TiZr2C3 (P-3m1, trigonal) by DFT-r2SCAN → r2SCAN square-wire resistivity ρ (w = 8 nm, T = 300 K, any SOC correction included) 49.7 uOhm cm, electron transport relaxation time τtr at 300 K (Drude model, r2SCAN, incl. any SOC correction) 23.6 fs, electrical resistivity due to phonon scattering at 77 K in the Ziman approximation, using r2SCAN with any correction for spin-orbit interaction 0.87 uOhm cm, plasma frequency ωp (r²SCAN, with any spin-orbit correction) 3.45 eV, r2SCAN phonon-limited temperature coefficient of resistivity α at 300 K with any correction for spin-orbit coupling 0.508 % per K, ρ_max/ρ_min over crystal directions 1.11
NiPr2 (C2/m, monoclinic), spin-orbit: if heavy by DFT-r2SCAN → r2SCAN square-wire resistivity ρ (w = 8 nm, T = 300 K, any SOC correction included) 153.4 uOhm cm
Al17La2 (R-3m, rhombohedral) by DFT-r2SCAN → r2SCAN square-wire resistivity ρ (w = 8 nm, T = 300 K, any SOC correction included) 37.9 uOhm cm, electron transport relaxation time τtr at 300 K (Drude model, r2SCAN, incl. any SOC correction) 6.9 fs, electrical resistivity due to phonon scattering at 77 K in the Ziman approximation, using r2SCAN with any correction for spin-orbit interaction 3.75 uOhm cm, plasma frequency ωp (r²SCAN, with any spin-orbit correction) 5.24 eV, r2SCAN phonon-limited temperature coefficient of resistivity α at 300 K with any correction for spin-orbit coupling 0.374 % per K, ρ_max/ρ_min over crystal directions 1.09
Sc4As3Se (Cmmm) by DFT-r2SCAN → r2SCAN square-wire resistivity ρ (w = 8 nm, T = 300 K, any SOC correction included) 32.2 uOhm cm, electron transport relaxation time τtr at 300 K (Drude model, r2SCAN, incl. any SOC correction) 20.3 fs, electrical resistivity due to phonon scattering at 77 K in the Ziman approximation, using r2SCAN with any correction for spin-orbit interaction 1.69 uOhm cm, plasma frequency ωp (r²SCAN, with any spin-orbit correction) 3.83 eV, r2SCAN phonon-limited temperature coefficient of resistivity α at 300 K with any correction for spin-orbit coupling 0.386 % per K, ρ_max/ρ_min over crystal directions 1.03
Cd3Sr4Si5 (P63/mmc, hexagonal), spin-orbit: if heavy by DFT-r2SCAN → r2SCAN square-wire resistivity ρ (w = 8 nm, T = 300 K, any SOC correction included) 160.8 uOhm cm
V5AlC2 (Immm) by DFT-r2SCAN → r2SCAN square-wire resistivity ρ (w = 8 nm, T = 300 K, any SOC correction included) 39.8 uOhm cm, electron transport relaxation time τtr at 300 K (Drude model, r2SCAN, incl. any SOC correction) 12.7 fs, electrical resistivity due to phonon scattering at 77 K in the Ziman approximation, using r2SCAN with any correction for spin-orbit interaction 2.76 uOhm cm, plasma frequency ωp (r²SCAN, with any spin-orbit correction) 3.36 eV, r2SCAN phonon-limited temperature coefficient of resistivity α at 300 K with any correction for spin-orbit coupling 0.421 % per K, maximum-to-minimum directional resistivity ratio from r2SCAN with any spin-orbit coupling correction 1.94
PdNa2H2 (I4/mmm, tetragonal) by DFT-r2SCAN → r2SCAN square-wire resistivity ρ (w = 8 nm, T = 300 K, any SOC correction included) 65.1 uOhm cm, electron momentum relaxation time at 300 K (Drude model) 42.7 fs, electrical resistivity due to phonon scattering at 77 K in the Ziman approximation, using r2SCAN with any correction for spin-orbit interaction 4.94 uOhm cm, r2SCAN plasma frequency 1.70 eV, r2SCAN phonon-limited temperature coefficient of resistivity α at 300 K with any correction for spin-orbit coupling 0.491 % per K, maximum-to-minimum directional resistivity ratio from r2SCAN with any spin-orbit coupling correction 13.68
AlNi2Ge3 (C2221, orthorhombic) by DFT-r2SCAN → r2SCAN square-wire resistivity ρ (w = 8 nm, T = 300 K, any SOC correction included) 29.5 uOhm cm, electron transport relaxation time τtr at 300 K (Drude model, r2SCAN, incl. any SOC correction) 20.1 fs, electrical resistivity due to phonon scattering at 77 K in the Ziman approximation, using r2SCAN with any correction for spin-orbit interaction 1.80 uOhm cm, plasma frequency ωp (r²SCAN, with any spin-orbit correction) 4.28 eV, r2SCAN phonon-limited temperature coefficient of resistivity α at 300 K with any correction for spin-orbit coupling 0.372 % per K, maximum-to-minimum directional resistivity ratio from r2SCAN with any spin-orbit coupling correction 3.50
Ga3CuTi4Ge2 (P2/m, monoclinic), spin-orbit: if heavy by DFT-r2SCAN → r2SCAN square-wire resistivity ρ (w = 8 nm, T = 300 K, any SOC correction included) 50.3 uOhm cm
NiTmGe (Pnma, orthorhombic) by DFT-r2SCAN → r2SCAN square-wire resistivity ρ (w = 8 nm, T = 300 K, any SOC correction included) 35.8 uOhm cm, electron transport relaxation time τtr at 300 K (Drude model, r2SCAN, incl. any SOC correction) 10.1 fs, electrical resistivity due to phonon scattering at 77 K in the Ziman approximation, using r2SCAN with any correction for spin-orbit interaction 6.05 uOhm cm, plasma frequency ωp (r²SCAN, with any spin-orbit correction) 3.75 eV, r2SCAN phonon-limited temperature coefficient of resistivity α at 300 K with any correction for spin-orbit coupling 0.354 % per K, maximum-to-minimum directional resistivity ratio from r2SCAN with any spin-orbit coupling correction 1.87
titanium monoarsenide (TiAs) (P63/mmc, hexagonal) by DFT-r2SCAN → r2SCAN square-wire resistivity ρ (w = 8 nm, T = 300 K, any SOC correction included) 53.4 uOhm cm, electron transport relaxation time τtr at 300 K (Drude model, r2SCAN, incl. any SOC correction) 20.1 fs, phonon-limited electrical resistivity at 77 K from the Ziman formula 3.94 uOhm cm, plasma frequency ωp (r²SCAN, with any spin-orbit correction) 2.58 eV, r2SCAN phonon-limited temperature coefficient of resistivity α at 300 K with any correction for spin-orbit coupling 0.386 % per K, maximum-to-minimum directional resistivity ratio from r2SCAN with any spin-orbit coupling correction 1.39
Ni2La2Si (Immm, orthorhombic) by DFT-r2SCAN → r2SCAN square-wire resistivity ρ (w = 8 nm, T = 300 K, any SOC correction included) 84.3 uOhm cm, electron transport relaxation time τtr at 300 K (Drude model, r2SCAN, incl. any SOC correction) 5.1 fs, electrical resistivity due to phonon scattering at 77 K in the Ziman approximation, using r2SCAN with any correction for spin-orbit interaction 23.70 uOhm cm, plasma frequency ωp (r²SCAN, with any spin-orbit correction) 2.92 eV, relative temperature coefficient of the electron-phonon resistivity, d(ln ρ)/dT, at 300 K 0.345 % per K, maximum-to-minimum directional resistivity ratio from r2SCAN with any spin-orbit coupling correction 2.34
CaPdIn2 (Cmcm) by DFT-r2SCAN → r2SCAN square-wire resistivity ρ (w = 8 nm, T = 300 K, any SOC correction included) 25.5 uOhm cm, electron transport relaxation time τtr at 300 K (Drude model, r2SCAN, incl. any SOC correction) 13.1 fs, electrical resistivity due to phonon scattering at 77 K in the Ziman approximation, using r2SCAN with any correction for spin-orbit interaction 3.14 uOhm cm, plasma frequency ωp (r²SCAN, with any spin-orbit correction) 4.87 eV, r2SCAN phonon-limited temperature coefficient of resistivity α at 300 K with any correction for spin-orbit coupling 0.347 % per K, maximum-to-minimum directional resistivity ratio from r2SCAN with any spin-orbit coupling correction 1.80
Sc6AsS3 (C2/m, monoclinic), spin-orbit: if heavy by DFT-r2SCAN → r2SCAN square-wire resistivity ρ (w = 8 nm, T = 300 K, any SOC correction included) 54.3 uOhm cm
Ti2ScN3 (P-3m1, trigonal), spin-orbit: if heavy by DFT-r2SCAN → r2SCAN square-wire resistivity ρ (w = 8 nm, T = 300 K, any SOC correction included) 34.9 uOhm cm
ZnTi3N (Cmcm, orthorhombic) by DFT-r2SCAN → r2SCAN square-wire resistivity ρ (w = 8 nm, T = 300 K, any SOC correction included) 28.9 uOhm cm, electron transport relaxation time τtr at 300 K (Drude model, r2SCAN, incl. any SOC correction) 10.5 fs, electrical resistivity due to phonon scattering at 77 K in the Ziman approximation, using r2SCAN with any correction for spin-orbit interaction 4.48 uOhm cm, plasma frequency ωp (r²SCAN, with any spin-orbit correction) 3.25 eV, relative temperature coefficient of the electron-phonon resistivity, d(ln ρ)/dT, at 300 K 0.401 % per K, maximum-to-minimum directional resistivity ratio from r2SCAN with any spin-orbit coupling correction 6.02
Cd7Li (Fm-3m, cubic) by DFT-r2SCAN → r2SCAN square-wire resistivity ρ (w = 8 nm, T = 300 K, any SOC correction included) 23.4 uOhm cm, electron momentum relaxation time at 300 K (Drude model) 7.63 fs, electrical resistivity due to phonon scattering at 77 K in the Ziman approximation, using r2SCAN with any correction for spin-orbit interaction 2.32 uOhm cm, r2SCAN plasma frequency 7.81 eV, r2SCAN phonon-limited temperature coefficient of resistivity α at 300 K with any correction for spin-orbit coupling 0.342 % per K, maximum-to-minimum directional resistivity ratio from r2SCAN with any spin-orbit coupling correction 1.00
Ru6Zr5Mg (Immm, orthorhombic) by DFT-r2SCAN → r2SCAN square-wire resistivity ρ (w = 8 nm, T = 300 K, any SOC correction included) 19.4 uOhm cm, electron transport relaxation time τtr at 300 K (Drude model, r2SCAN, incl. any SOC correction) 35.5 fs, electrical resistivity due to phonon scattering at 77 K in the Ziman approximation, using r2SCAN with any correction for spin-orbit interaction 0.84 uOhm cm, plasma frequency ωp (r²SCAN, with any spin-orbit correction) 4.81 eV, r2SCAN phonon-limited temperature coefficient of resistivity α at 300 K with any correction for spin-orbit coupling 0.368 % per K, ρ_max/ρ_min over crystal directions 1.23
Ti2Sc2N3 (C2/m, monoclinic) by DFT-r2SCAN → r2SCAN square-wire resistivity ρ (w = 8 nm, T = 300 K, any SOC correction included) 54.0 uOhm cm, electron transport relaxation time τtr at 300 K (Drude model, r2SCAN, incl. any SOC correction) 15.6 fs, electrical resistivity due to phonon scattering at 77 K in the Ziman approximation, using r2SCAN with any correction for spin-orbit interaction 1.95 uOhm cm, plasma frequency ωp (r²SCAN, with any spin-orbit correction) 2.65 eV, r2SCAN phonon-limited temperature coefficient of resistivity α at 300 K with any correction for spin-orbit coupling 0.481 % per K, maximum-to-minimum directional resistivity ratio from r2SCAN with any spin-orbit coupling correction 1.82
AlTi4N2 (Cmcm, orthorhombic) by DFT-r2SCAN → r2SCAN square-wire resistivity ρ (w = 8 nm, T = 300 K, any SOC correction included) 27.1 uOhm cm, electron transport relaxation time τtr at 300 K (Drude model, r2SCAN, incl. any SOC correction) 13.1 fs, electrical resistivity due to phonon scattering at 77 K in the Ziman approximation, using r2SCAN with any correction for spin-orbit interaction 2.95 uOhm cm, plasma frequency ωp (r²SCAN, with any spin-orbit correction) 3.11 eV, relative temperature coefficient of the electron-phonon resistivity, d(ln ρ)/dT, at 300 K 0.434 % per K, maximum-to-minimum directional resistivity ratio from r2SCAN with any spin-orbit coupling correction 4.77
Pd4ScCa3 (P4/mmm, tetragonal) by DFT-r2SCAN → r2SCAN square-wire resistivity ρ (w = 8 nm, T = 300 K, any SOC correction included) 16.5 uOhm cm, electron momentum relaxation time at 300 K (Drude model) 20.4 fs, electrical resistivity due to phonon scattering at 77 K in the Ziman approximation, using r2SCAN with any correction for spin-orbit interaction 2.15 uOhm cm, r2SCAN plasma frequency 4.73 eV, r2SCAN phonon-limited temperature coefficient of resistivity α at 300 K with any correction for spin-orbit coupling 0.348 % per K, maximum-to-minimum directional resistivity ratio from r2SCAN with any spin-orbit coupling correction 1.16
TiZr2C2 (C2/m, monoclinic) by DFT-r2SCAN → r2SCAN square-wire resistivity ρ (w = 8 nm, T = 300 K, any SOC correction included) 31.6 uOhm cm, electron transport relaxation time τtr at 300 K (Drude model, r2SCAN, incl. any SOC correction) 16.4 fs, phonon-limited electrical resistivity at 77 K from the Ziman formula 2.20 uOhm cm, plasma frequency ωp (r²SCAN, with any spin-orbit correction) 3.17 eV, r2SCAN phonon-limited temperature coefficient of resistivity α at 300 K with any correction for spin-orbit coupling 0.462 % per K, maximum-to-minimum directional resistivity ratio from r2SCAN with any spin-orbit coupling correction 2.60
GaCu2La2 (Immm, orthorhombic) by DFT-r2SCAN → r2SCAN square-wire resistivity ρ (w = 8 nm, T = 300 K, any SOC correction included) 137.6 uOhm cm, electron transport relaxation time τtr at 300 K (Drude model, r2SCAN, incl. any SOC correction) 2.1 fs, electrical resistivity due to phonon scattering at 77 K in the Ziman approximation, using r2SCAN with any correction for spin-orbit interaction 39.50 uOhm cm, plasma frequency ωp (r²SCAN, with any spin-orbit correction) 3.75 eV, r2SCAN phonon-limited temperature coefficient of resistivity α at 300 K with any correction for spin-orbit coupling 0.338 % per K, ρ_max/ρ_min over crystal directions 1.67
Sc4Ga2O (I4/mmm) by DFT-r2SCAN → r2SCAN square-wire resistivity ρ (w = 8 nm, T = 300 K, any SOC correction included) 111.8 uOhm cm, electron momentum relaxation time at 300 K (Drude model) 31.5 fs, electrical resistivity due to phonon scattering at 77 K in the Ziman approximation, using r2SCAN with any correction for spin-orbit interaction 9.11 uOhm cm, r2SCAN plasma frequency 1.56 eV, r2SCAN phonon-limited temperature coefficient of resistivity α at 300 K with any correction for spin-orbit coupling 0.371 % per K, maximum-to-minimum directional resistivity ratio from r2SCAN with any spin-orbit coupling correction 1.31
Zr5Ge3 (P63/mcm) by DFT-r2SCAN → r2SCAN square-wire resistivity ρ (w = 8 nm, T = 300 K, any SOC correction included) 34.7 uOhm cm, electron transport relaxation time τtr at 300 K (Drude model, r2SCAN, incl. any SOC correction) 14.8 fs, electrical resistivity due to phonon scattering at 77 K in the Ziman approximation, using r2SCAN with any correction for spin-orbit interaction 6.24 uOhm cm, plasma frequency ωp (r²SCAN, with any spin-orbit correction) 2.79 eV, r2SCAN phonon-limited temperature coefficient of resistivity α at 300 K with any correction for spin-orbit coupling 0.365 % per K, maximum-to-minimum directional resistivity ratio from r2SCAN with any spin-orbit coupling correction 2.28
Sc6GeS5 (C2/m, monoclinic) by DFT-r2SCAN → r2SCAN square-wire resistivity ρ (w = 8 nm, T = 300 K, any SOC correction included) 40.9 uOhm cm, electron transport relaxation time τtr at 300 K (Drude model, r2SCAN, incl. any SOC correction) 8.0 fs, electrical resistivity due to phonon scattering at 77 K in the Ziman approximation, using r2SCAN with any correction for spin-orbit interaction 2.92 uOhm cm, plasma frequency ωp (r²SCAN, with any spin-orbit correction) 4.98 eV, r2SCAN phonon-limited temperature coefficient of resistivity α at 300 K with any correction for spin-orbit coupling 0.379 % per K, maximum-to-minimum directional resistivity ratio from r2SCAN with any spin-orbit coupling correction 1.06
alpha-ThSi2-type lanthanum disilicide (I41/amd, tetragonal) by DFT-r2SCAN → r2SCAN square-wire resistivity ρ (w = 8 nm, T = 300 K, any SOC correction included) 36.7 uOhm cm, electron transport relaxation time τtr at 300 K (Drude model, r2SCAN, incl. any SOC correction) 8.8 fs, electrical resistivity due to phonon scattering at 77 K in the Ziman approximation, using r2SCAN with any correction for spin-orbit interaction 2.88 uOhm cm, plasma frequency ωp (r²SCAN, with any spin-orbit correction) 4.96 eV, r2SCAN phonon-limited temperature coefficient of resistivity α at 300 K with any correction for spin-orbit coupling 0.384 % per K, maximum-to-minimum directional resistivity ratio from r2SCAN with any spin-orbit coupling correction 1.08
NbMoB3 (Cmcm) by DFT-r2SCAN → r2SCAN square-wire resistivity ρ (w = 8 nm, T = 300 K, any SOC correction included) 22.0 uOhm cm, electron transport relaxation time τtr at 300 K (Drude model, r2SCAN, incl. any SOC correction) 8.5 fs, phonon-limited electrical resistivity at 77 K from the Ziman formula 1.90 uOhm cm, plasma frequency ωp (r²SCAN, with any spin-orbit correction) 5.37 eV, r2SCAN phonon-limited temperature coefficient of resistivity α at 300 K with any correction for spin-orbit coupling 0.422 % per K, maximum-to-minimum directional resistivity ratio from r2SCAN with any spin-orbit coupling correction 2.90
NiCaSi2 (Cmcm, orthorhombic), spin-orbit: if heavy by DFT-r2SCAN → r2SCAN square-wire resistivity ρ (w = 8 nm, T = 300 K, any SOC correction included) 25.7 uOhm cm
Y2AsBr2 (P-3m1, trigonal) by DFT-r2SCAN → r2SCAN square-wire resistivity ρ (w = 8 nm, T = 300 K, any SOC correction included) 39.4 uOhm cm, electron transport relaxation time τtr at 300 K (Drude model, r2SCAN, incl. any SOC correction) 13.3 fs, electrical resistivity due to phonon scattering at 77 K in the Ziman approximation, using r2SCAN with any correction for spin-orbit interaction 5.91 uOhm cm, plasma frequency ωp (r²SCAN, with any spin-orbit correction) 3.24 eV, r2SCAN phonon-limited temperature coefficient of resistivity α at 300 K with any correction for spin-orbit coupling 0.357 % per K, maximum-to-minimum directional resistivity ratio from r2SCAN with any spin-orbit coupling correction 74.79
Rh2BaB2 (I4/mmm, tetragonal) by DFT-r2SCAN → r2SCAN square-wire resistivity ρ (w = 8 nm, T = 300 K, any SOC correction included) 38.1 uOhm cm, electron transport relaxation time τtr at 300 K (Drude model, r2SCAN, incl. any SOC correction) 20.0 fs, electrical resistivity due to phonon scattering at 77 K in the Ziman approximation, using r2SCAN with any correction for spin-orbit interaction 2.82 uOhm cm, plasma frequency ωp (r²SCAN, with any spin-orbit correction) 3.13 eV, r2SCAN phonon-limited temperature coefficient of resistivity α at 300 K with any correction for spin-orbit coupling 0.428 % per K, ρ_max/ρ_min over crystal directions 2.38
Zr3Y5N8 (R-3m, rhombohedral) by DFT-r2SCAN → r2SCAN square-wire resistivity ρ (w = 8 nm, T = 300 K, any SOC correction included) 34.0 uOhm cm, electron transport relaxation time τtr at 300 K (Drude model, r2SCAN, incl. any SOC correction) 10.5 fs, phonon-limited electrical resistivity at 77 K from the Ziman formula 0.88 uOhm cm, plasma frequency ωp (r²SCAN, with any spin-orbit correction) 5.56 eV, r2SCAN phonon-limited temperature coefficient of resistivity α at 300 K with any correction for spin-orbit coupling 0.469 % per K, maximum-to-minimum directional resistivity ratio from r2SCAN with any spin-orbit coupling correction 1.02